Calculated properties

Calculations on a (110) film of Zr2Al3 (about 9 Å thick ({210} on the underlying cubic axes), with Zn for the outermost Al) with DFT-HSE06 yield a work function Φ of 3.37 eV.
With HSE12s, we obtain for a SrIr2SnSb(100) slab [P4/nmm] (4.4 Å thick) a work function Φ of 3.75 eV.
Calculations on a (100) thin film of SrCu2As2 (film thickness ~11 Å, plane indexed on the ordered lattice) with DFT (LDA) yield a work function Φ of 4.17 eV.
With DFT-PBEsol, we obtain for a WRuNiSi3(11-20) slab [R3m] (3.9 Å thick) a work function Φ of 4.85 eV.
With WC, we obtain for a (10-10) thin film of Hf3RhCo2Al3 (film thickness ~12 Å, plane indexed on the ordered lattice) a work function Φ of 4.07 eV.
With DFT-r2SCAN, we obtain for a (11-20) thin film of CoPt2Ni2Si4 (t ≈ 8 Å, outermost Co atoms replaced with Mo) a work function Φ of 4.88 eV.
With rVV10, we obtain for a sheet of MoVS4 [Cm] (1 layer) a work function Φ of 6.10 eV.
With DFT-PBEsol, we obtain for As substituting for S in a sheet of Hf2SSe3 (12.5% As) (remark: doubtful) a work function Φ of 5.72 eV.
Calculations on a (110) film of Hf2RhZn (about 9 Å thick) with HSEsol yield a work function Φ of 4.32 eV.
With DFT-r2SCAN, we obtain for a VW2GeSi5(010) slab [Fmm2] (20.4 Å thick) a work function Φ of 4.31 eV.
With DFT-r2SCAN, we obtain for a Ba9In4(101) slab [I4/m] (10.8 Å thick) a work function Φ of 2.21 eV.
Calculations on the (110) surface of Hf3In4 [P4/mbm] (14.3 Å film) with HSE12 yield a work function Φ of 4.08 eV.
Calculations on a HfZrTa2Si2(100) slab [I4mm] (3.8 Å thick) with r2SCAN+SOC yield a work function Φ of 3.92 eV.
Calculations on a FeRhCo2(100) slab [I-4m2] (7.2 Å thick) with DFT-r2SCAN yield a work function Φ of 4.46 eV.
With DFT-r2SCAN, we obtain for an Ir(0001) slab [P63/mmc] (6.6 Å thick) a work function Φ of 5.76 eV. Experiment gives Ir (phase not stated) a work function of 5.4 eV (value at 0 K, vacuum thermionic emission).
Calculations on a Fe2Ir3(10-11) slab [R-3m] (9.2 Å thick) with DFT-r2SCAN yield a work function Φ of 4.92 eV.
Calculations on a Co3NiSiGe(100) slab [Pmn21] (7.4 Å thick) with DFT-HSE06 (remark: doubtful) yield a work function Φ of 4.60 eV.
Calculations on an YScCu(110) slab [I4mm] (9.4 Å thick) with SOGGA yield a work function Φ of 3.06 eV.
Calculations on a (110) thin film of Ir2Co2NiAl5 (film thickness ca. 8 Å, Miller indices {101} referred to the underlying tetragonal lattice) with DFT-r2SCAN yield a work function Φ of 4.44 eV.
Calculations on a CaCuBi(110) slab [F-43m] (9.3 Å thick) with SOGGA yield a work function Φ of 3.15 eV.
Calculations on a nanosheet of NbSn2S4Se2 [C2/m] (N = 3 layers) with r2SCAN+D3(BJ) yield a work function Φ of 5.66 eV.
With DFT-HSE06, we obtain for the (110) surface of Ca3CuN2O [P4/mmm] (9.8 Å film) a work function Φ of 3.39 eV.
With DFT-r2SCAN, we obtain for a Mg3Y3PtPd2(10-10) slab [P-62m] (19.0 Å thick) a work function Φ of 3.12 eV.
Calculations on a sheet of CoPtSe4 [P2/m] (3 layers) with DFT-PBEsol yield a work function Φ of 5.42 eV.